First-principles data

ZrTi$_{2}$N (Cmmm, #65) by HSE06 => volume 15 Å³ per atom
Hf$_{3}$TiMo$_{2}$Pt$_{2}$ (I4mm, #107) by MACE-MPA-0 (machine-learned potential) => bulk modulus 163 GPa
Y2C3N6 (C2/m), -4.5% biaxial strain in the (001) plane, other dimensions held by r²SCAN => lowest optical phonon at the zone centre (negative if imaginary) 119.1 cm⁻¹
MgZnSe$_{2}$ (R3m, #160), (0001) in-plane biaxial strain of -2.4% by r²SCAN => volume 24 Å³ per atom